hafnium triselenide (#11), Ni(Se) (site 1 of 3), 1 in 24 by BEEF-vdW (remark: doubtful: it includes the strain energy of another functional's geometry) -> substitution energy 0.8 eV
chalcopyrite CdGeAs2 (I-42d), Ga substituting for Cd, 1 in 8 by WC (remark: doubtful: it includes the strain energy of another functional's geometry) -> substitution energy 0.1 eV
w-indium nitride, Rh(In), 1 in 18 by PBEsol -> substitution energy 3.2 eV
Ga₂S₂Te (#109), Au(Ga), 1 in 12 by PBEsol -> substitution energy 2.8 eV